[r2SCAN+rVV10] CsTlY2Te4 [R-3m]: E_f = -1.46 eV atom⁻¹
[DD-r2SCANH] Be2BO2(BO3) [Ima2]: theoretical band gap = 9.75 eV
[r²SCAN] CuZnGaS3 [C222]: theoretical band gap = 1.28 eV
[r2SCAN, from the elastic constants] sulfur trioxide [Cc]: polycrystalline P-wave velocity V_P = 3.11 km/s, shear-wave speed in the polycrystal = 1.83 km/s, Debye temperature θ_D calculated from elastic constants = 215 K